1. wurtzite AlN (P63mc), C on N's site, charge +2, spin 1/2, about Cs symmetry, nucleus: Al with 3 N at 1.84 to 1.89 Å and 1 C at 2.30 Å, 2.3 Å from the atom with the most spin, mean of 2 alike: r²SCAN on HSE06 geometries (remark: this charge is never the stable one; the ground state is unsure) quadrupole coupling constant CQ(²⁷Al) 15.9 MHz, ∫(ρ↑ − ρ↓) dV over the atom's Voronoi cell 0.049 electrons
2. α-alumina, C–vacancy complex (C_Al–Vac_Al), charge +2, spin 2, about C1 symmetry, nucleus: Al with 6 O at 1.89 to 1.94 Å, part of the defect, 3.69 Å from the atom with the most spin: HSE06 (remark: the ground state is unsure) quadrupole coupling constant CQ(²⁷Al) 3.47 MHz, quadrupolar asymmetry parameter ηQ 0.18, ∫(ρ↑ − ρ↓) dV over the atom's Voronoi cell 0.000 electrons